Calculated properties

- a bilayer of H-MoSeTe (Se-Mo-Te from the bottom) on H-MoSeTe (Te-Mo-Se from the bottom) in AbA CbC stacking, sites lettered from the bottom, anions in capitals: optB86b-vdW (remark: not checked against measurements) rigid-layer shear mode frequency 15.1 1/cm, ω_LBM (rigid layers) 25.4 1/cm
- AbbA CbbC bilayer of GaSe-type In2SSe with an S/S interface, atomic planes Se-In-In-S-S-In-In-Se from the bottom, bottom-up stacking notation, uppercase anions: rev-vdW-DF2 (remark: not checked against measurements) rigid-layer shear mode frequency 16.1 1/cm, ω_LBM (rigid layers) 23.7 1/cm
- bilayer of SnSSe (S-Sn-Se from the bottom) on SnSSe (Se-Sn-S from the bottom) in AcB AcB stacking, bottom-up stacking notation, uppercase anions: rev-vdW-DF2 (remark: not checked against measurements) rigid-layer shear mode frequency 21.7 1/cm, ω_LBM (rigid layers) 28.7 1/cm